When F/O/Mo(110) (3.6 F nm⁻² adsorbed after ½ ML O in threefold hollows with 2×1 order) (cell area 1.12 nm²) is calculated with r²SCAN+rVV10 (remark: from a provisional projection), the mean ICOHP per F-Mo bond, added F with 3 Mo neighbors is -1.84 eV and the mean ICOBI per F–Mo bond, added F with 3 Mo neighbours is 0.20.
We ran r²SCAN+rVV10 on monolayer MoS2 + 5.7 F/nm² adsorbed (cell area 1.40 nm²) (remark: a rebuilt layer, which a real surface needn't reach; from a provisional projection; its electronic state is in doubt) and found that its mean ICOHP per F-Mo bond, added F with 1 Mo neighbors is -5.77 eV and its mean ICOBI per F–Mo bond, added F with 1 Mo neighbours is 0.77.